First-principles data

| formula | symmetry | system | method | remark | result |
|---|---|---|---|---|---|
| ZrNi2Si2 | I4/mmm | Ge substituting for Ni, 1 in 10 | HSE12s | - | N(E) within ~0.4 eV of EF 0.290 states/eV per atom |
| nickel silicide (NiSi₂) | #225 | Co_Si defect, site fraction 1/32 | HSE06 hybrid DFT | - | N(E) within ~0.4 eV of EF 0.195 states/eV per atom |
| yttrium aluminum iron iodide (Y₂AlFeI₂) | #8 | - | GAM | - | N(E) within ~0.4 eV of EF 0.780 states/eV per atom; spin polarization near EF -40.58 %; maximum site-projected spin moment 2.307 Bohr magnetons |
| barium rhodium oxide (Ba₃Rh₂O₇) | #139 | neutral Vac_O defect (site 2 of 3), 24-atom host supercell | r2SCAN meta-GGA | - | N(E) within ~0.4 eV of EF 0.468 states/eV per atom; spin polarization near EF -59.26 %; cell spin magnetic moment 4.718 Bohr magnetons; maximum site-projected spin moment 0.971 Bohr magnetons |
| Ag₈Al intermetallic | #139 | - | vdW-DF2 | - | N(E) within ~0.4 eV of EF 0.298 states/eV per atom |
| NiAu₃ intermetallic | #12 | Zn_Ni defect, site fraction 1/8 | r2SCAN meta-GGA | - | N(E) within ~0.4 eV of EF 0.590 states/eV per atom |
| In₆Sn intermetallic | #148 | - | DFT (PBEsol) | doubtful | N(E) within ~0.4 eV of EF 0.517 states/eV per atom |
| MoPd₆Al intermetallic | #123 | - | r2SCAN+SOC | - | N(E) within ~0.4 eV of EF 0.543 states/eV per atom; maximum site-projected spin moment 1.016 Bohr magnetons; max. abs. orbital moment on a single atom 0.017 Bohr magnetons |
| Si₇C₃Ge₄ | #1 | - | DFT-LDA | - | N(E) within ~0.4 eV of EF 0.093 states/eV per atom |
| Ge₅Si₂C | #8 | neutral Si_C defect, 32-atom host supercell | GFN1-xTB (tight binding) | - | N(E) within ~0.4 eV of EF 0.097 states/eV per atom |
| calcium yttrium selenide (CaYSe₂) | #166 | - | DFT (PBEsol) | - | N(E) within ~0.4 eV of EF 0.357 states/eV per atom |
| CrW₃CN₃ | #156 | neutral Hᵢ defect, 32-atom host supercell | r2SCAN+rVV10 | - | N(E) within ~0.4 eV of EF 0.515 states/eV per atom |
| Ta₂CN | #36 | - | DFT (PBEsol) | - | N(E) within ~0.4 eV of EF 0.501 states/eV per atom |
| Fe2AlB2 | Cmmm | Ni substituting for Fe, 1 in 10 | PBEsol+SOC | - | N(E) within ~0.4 eV of EF 0.483 states/eV per atom; cell spin magnetic moment 9.793 Bohr magnetons; maximum site-projected spin moment 1.255 Bohr magnetons; max. abs. orbital moment on a single atom 0.007 Bohr magnetons |
| Sr₃Pd₄Sn₇ intermetallic | #2 | neutral Vac_Sn defect (5-fold site), 28-atom host supercell | r2SCAN+SOC | - | N(E) within ~0.4 eV of EF 0.424 states/eV per atom |
| W₃TaS₇Te | #156 | As_S defect (site 3 of 7), site fraction 1/28 | HSE03 | - | N(E) within ~0.4 eV of EF 0.251 states/eV per atom |